According to DFT (LDA), Hf3TiSe8 (C2/m) has a mass density of 7.427 g/cm^3, an avg. NN distance r_NN of 2.549 Å, an a of 12.99 Å, a cell parameter along the b axis of 7.274 Å, a cell parameter along the c axis of 5.749 Å and a cell angle beta (conventional cell) of 90.21 degrees.
At the DFT-PBEsol level, In3AlP3As (P1) shows a mass density of 4.540 g/cm^3, an avg. NN distance r_NN of 2.450 Å, an a of 7.118 Å, a cell parameter along the b axis of 7.126 Å and a cell parameter along the c axis of 8.243 Å.
According to DFT-PBE, GeSn5N8 (Pm) has a mass density of 5.686 g/cm^3, an avg. NN distance r_NN of 1.998 Å, an a of 8.701 Å, a cell parameter along the b axis of 3.409 Å, a cell parameter along the c axis of 8.801 Å and a cell angle beta (conventional cell) of 119.5 degrees.
According to DFT-PBEsol, TiWCo4 (Pmma) has a mass density of 11.09 g/cm^3, an avg. NN distance r_NN of 2.427 Å, an a of 4.621 Å, a cell parameter along the b axis of 4.629 Å, a cell parameter along the c axis of 6.545 Å and a ⟨d_NN⟩ (W site, 16-fold coordination) of 2.735 Å.